First-principles data

r2SCAN run on low-density amorphous structure of InGaZnO4 at 5.53 grams per cubic centimetre, Zn atom (bonded to 4 O at 1.84 to 2.12 Å), undefected host, quenched structure no. 3 (remark: such values missed their lab check; a learned potential made the glass) finished: quadrupole coupling C_Q of ⁶⁷Zn = -30.5 MHz, field-gradient asymmetry η = 0.50